DFT results

Sr2Rh3PdSn4 (space group P-4m2, #115) by DFT (r2SCAN) -> imaginary part of the interband dielectric function at 0.5 eV 101, imaginary part of the interband dielectric function at 0.75 eV 53, imaginary part of the interband dielectric function at 1 eV 29, imaginary part of the interband dielectric function at 1.25 eV 23, imaginary part of the interband dielectric function at 1.5 eV 13, imaginary part of the interband dielectric function at 2 eV 10
beta-CrAsO4 by r²SCAN+U -> magnetic polarization J 0.52 T
KNaAmNbO5 (space group P4/nmm, #129) by DFT (r2SCAN) -> first-neighbor distance r(Nb–O) 1.84 Å, first-neighbor distance r(Na–O) 2.27 Å, first-neighbor distance r(Am–O) 2.46 Å, first-neighbor distance r(K–O) 2.87 Å
La2Mg4CuAu (space group Amm2, #38) by DFT (r2SCAN) -> La 5d partial density of states at the Fermi level per eV per La atom 1.22, La 4f partial density of states at the Fermi level per eV per La atom 0.11, Cu 3d partial density of states at the Fermi level per eV per Cu atom 0.048, Au 5d partial density of states at the Fermi level per eV per Au atom 0.040
AgAu2Al2 (space group P-1) by DFT (r2SCAN) -> Ag 4d partial density of states at the Fermi level per eV per Ag atom 0.048, Au 5d partial density of states at the Fermi level per eV per Au atom 0.059, Al 3p partial density of states at the Fermi level per eV per Al atom 0.25
LiErGe (space group P-62m, #189) by DFT (r2SCAN) -> reflectance at 450 nm 54 %, reflectance at 550 nm 47 %, reflectance at 633 nm 51 %, reflectance at 650 nm 50 %
CaPd6Si4 (space group P-6m2, #187) by DFT (r2SCAN) -> real part ε_1 of the complex permittivity for 633 nm light -1.2, ε_2 at 633 nm 14
Sr3In2Sn4 (space group C2/m, #12) by DFT (r2SCAN) -> heat of formation -0.59 eV atom⁻¹
HfTiO4 (space group I4_1/a, #88) by r²SCAN shifted to the HSE06 gap -> refractive index perpendicular to the c axis at 589 nm 2.31, c-axis refractive index at 589 nm 2.14 [measured: HfTiO4 (orthorhombic, Pbcn): refractive index 2.08 (film, at 550 nm, as deposited, XPS Hf:Ti 0.48:0.52), refractive index 2.2 (film, at 550 nm, annealed, XPS Hf:Ti 0.38:0.62)]
La7Bi2SbN2 (space group I4/mmm, #139) by r²SCAN+rVV10 -> mean imaginary part of the interband dielectric function from 800 to 2500 nm 22
Cs5U2S4AtCl8 (space group Immm, #71) by r²SCAN+rVV10 -> mean energy of the filled sulfur 3p states measured from the valence band edge -3.45 eV, At 6p electron count per atom (filled states) 5.7, mean energy of the filled astatine 6p states measured from the valence band edge -1.44 eV, Cl 3p electron count per atom (filled states) 5.5, mean energy of the filled chlorine 3p states measured from the valence band edge -3.25 eV
Sb2Br9 (space group P-3m1, #164) by r²SCAN+rVV10 -> heat of formation -0.36 eV atom⁻¹